r2SCAN predicts that Pb2HgS3 in Cmcm (remark: doubtful: the gap is so narrow that the bands may be inverted) has a hole mass (harmonic mean over directions) of 0.466 m_e.
r2SCAN+D3(BJ) gives SrMg₂Sb₂O₈ in R3̄ a hole mass (harmonic mean over directions) of 2.659 m_e.
r2SCAN predicts that ScZnAlO4 in Imma (remark: doubtful) has a hole mass (harmonic mean over directions) of 1.158 m_e.
r2SCAN predicts that Cs2SrCaH6 in Fm-3m has a hole mass (harmonic mean over directions) of 0.984 m_e.
r2SCAN+rVV10+SOC gives Be₂MgCdSe₄ in I4̄ a hole mass (harmonic mean over directions) of 0.389 m_e.
r2SCAN+D3(BJ) gives PtZr₂S₃Se₃ in P3m1 a hole mass (harmonic mean over directions) of 1.039 m_e.
r2SCAN gives CaZnAsH in R3̄m a hole mass (harmonic mean over directions) of 0.243 m_e.
r2SCAN+D3(BJ) predicts that NaLiZrF₆ in P312 (remark: doubtful) has a hole mass (harmonic mean over directions) of 6.684 m_e.
r2SCAN predicts that BaLaF₅ in C2/c (remark: doubtful) has a hole mass (harmonic mean over directions) of 2.586 m_e.
OFR2 predicts that GaBNAs in P-6m2 has a hole mass (harmonic mean over directions) of 0.204 m_e.
BLYP gives BeCdSe₂ in Pmn2₁ (remark: doubtful) a hole mass (harmonic mean over directions) of 0.815 m_e.
MS1 predicts that B₂Al₂NAsP₂ in C2 has a hole mass (harmonic mean over directions) of 0.362 m_e and an energy of mixing from B2Al2NP3 and B2Al2NAs3 in the C2 structure of -20.16 meV/atom.